compound  symmetry  case  method  remark  result
Cu2GeSe2Te  Imm2  (100) surface, 8.1 Å film  r²SCAN  doubtful: the gap is so narrow that the bands may be crossed or inverted  calculated direct band gap 0.019 eV
PtCs2F6  No. 164  (11-20) surface plane, t_film = 12.4 Å  HSE  -  calculated direct band gap 4.489 eV
Bi2MgTe4  No. 166  free-standing 2D crystal, 1-layer  HISS  -  calculated direct band gap 2.052 eV; direction-averaged hole mass mh (harmonic mean) 0.409 m_e
AlGa2P2Sb  No. 8  (010) surface plane, t_film = 8.0 Å  N12-SX  -  calculated direct band gap 1.899 eV